First-principles data

rupture of the Si–N linkage of SiF3–NHSiH3 (a molecular model of silicon nitride) by H3PO4 and H3O⁺ acting together in water, 3 extra explicit H2O, [preassociated etchant] = 1 M, associative mechanism by r2SCAN-D4/SMD//B3LYP-D4 (remark: this method missed its lab check) -> ΔG(separated reactants → reactant complex) at 25 °C 26.6 kJ mol⁻¹, relative Gibbs energy of intermediate 1 (adduct, 25 °C, separated reactants = 0) 14.8 kJ mol⁻¹, ΔG of TS2 vs. separated reactants (H transfer, 25 °C) 23.0 kJ mol⁻¹, second-intermediate free energy referenced to the free reactants (adduct, 25 °C) -17.2 kJ mol⁻¹, Gibbs free energy of TS3 (Si–O bond formation with H transfer) relative to the separated reactants at 25 °C -4.7 kJ mol⁻¹, free energy of adduct intermediate IM3 with respect to the isolated reactants at 25 °C -40.1 kJ mol⁻¹
decomposition of adsorbed Al(Me-amd)(CH3) to adsorbed Al(Me-amd) and CH3 fragments on the Al/Ni termination of NiAl(110), Me-amd: N,N'-dimethylacetamidinate by RPBE//rev-vdW-DF2 -> forward barrier E_a,fwd, referenced to the adsorbed reactant 0.68 eV
neon–cesium neutral-atom pair in isolation, lowest electronic state found, classical scattering, repulsive part of the potential, vs. center-of-mass energy by scalar-relativistic Hartree-Fock (remark: not checked against measurements; the basis may hold a barely bound electron too tightly) -> MTCS at 3000 eV 0.499 Å²
SiH3Cl adsorbed on the Co/Si termination of CoSi2(110) by rev-vdW-DF2 (remark: this method missed its lab check on binding energies; some starts fell apart, so it may be short-lived) -> Gibbs adsorption energy within the harmonic approximation at 200 °C and 10 Pa 0.69 eV, Gibbs adsorption energy within the harmonic approximation at 300 °C and 10 Pa 0.90 eV, Gibbs adsorption energy within the harmonic approximation at 400 °C and 10 Pa 1.12 eV
the gas-phase dissociative ionization e⁻ + MgCpH → MgCp + H⁺ + 2 e⁻ by B2GP-PLYP-D3(BJ)//ωB97X-D3(BJ) (remark: not checked against measurements) -> thermodynamic threshold (T = 0 K) 16.51 eV
MoP (P-6m2), free-standing 0.8 nm thick (0001) film, 5 atomic layers, both faces Mo-terminated, with 5.5 H atoms/nm² adsorbed in an ordered layer on the top face, 300 K, current along [1-100] by r2SCAN meta-GGA (remark: not checked against measurements; magnetic here, unlike the bulk, perhaps spuriously; functionals differ widely on its moments) -> ballistic conductance per unit width G/W 6.29 G₀/nm, Sharvin conductance per unit cross section G_Sh/A 0.613 ×10¹⁵ S/m², Sharvin conductance per unit area relative to the bulk value 1.03, conductivity ratio σ/σ_bulk assuming equal, constant relaxation times 0.522, majority-spin fraction of the ballistic conductance 41 %, G_bal/G_bal,clean along the same crystal direction 0.863
bare Mo(110) surface, reaction MoCl5 → MoCl4* + Cl* at a full inhibitor layer of 3-hexyne (bound by hexyne → C6H9* + ½ H2; 3.3 per nm²), 1.54 nm² surface unit cell by optB88-vdW//r2SCAN+rVV10 (remark: not checked against measurements; a product has no bond to the surface, and might desorb) -> reaction energy before product desorption, relative to the separated reactants -1.94 eV
amorphous In-Ga-Zn oxide (In:Ga:Zn = 3:1:2), O atom (bonded to 3 In at 2.06 to 2.14 Å), defect-free, quenched sample 1 by HSE06 on r2SCAN geometries (remark: such values missed their lab check; a learned potential made the glass) -> nuclear quadrupole coupling constant C_Q of ¹⁷O 5.15 MHz
electron-impact ion-pair formation from gas-phase MoF5 giving MoF4⁺ and F⁻ by B2GP-PLYP-D3(BJ)//ωB97X-D3(BJ) (remark: not checked against measurements) -> thermodynamic threshold (T = 0 K) 10.12 eV
the gas-phase dissociative electron attachment e⁻ + GeMe3(NMe2) → GeMe2(NMe2)⁻ + CH3 by PBE0-D3(BJ)//ωB97X-D3(BJ) (remark: not checked against measurements) -> thermodynamic threshold (T = 0 K) 2.00 eV
gas-phase dissociation MoCp2Br → MoCpBr + Cp by ωB97M-V//ωB97X-D3(BJ) (remark: not checked against measurements) -> bond cleavage energy at 0 K 3.69 eV
gaseous RhH(Me-amd)(SiH3)(CO), Me-amd: N,N'-dimethylacetamidinate by ωB97X-D3(BJ) -> electric dipole moment 4.15 D